compound  space group  case  method  result
ordered Hf$_{0.5}$Ti$_{0.5}$O  R$\bar{3}$m  pressure: 10 GPa  DFT-PBE  D(E) averaged from about 0.2 eV below to about 0.2 eV above E$_F$ 0.592 states/eV per atom; average band velocity magnitude at E$_F$ 4.223 10⁵ m/s
tungsten disulfide (WS$_2$)  -  freestanding sheet, +1.5% uniaxial strain along the shortest lattice vector  DFT-PBE  in-plane transverse strain -0.212 %